Compound	Symmetry	Theory	Remark	ΔE_f [eV/atom]
HgSn2ZnS4	P4/nmm	r2SCAN	doubtful: it includes the strain energy of another functional's geometry	-0.21
Ga4TeSeS2	R3m	PBE+D3(BJ)	-	-0.53
CoCu	R-3m	rev-vdW-DF2	doubtful: it includes the strain energy of another functional's geometry	0.14
Ca2ZrTiO6	R3m	PBE	doubtful: it includes the strain energy of another functional's geometry	-3.11